crystal & space group & system & theory & H–Sb bond length at the defect (64-site supercell, single k-point) [Å] \\
\hline
zinc-blende GaSb & F-43m & Zn on Ga's site next to interstitial H, charge 0, C3v symmetry & HSE06 at r2SCAN's lattice & 1.725 \\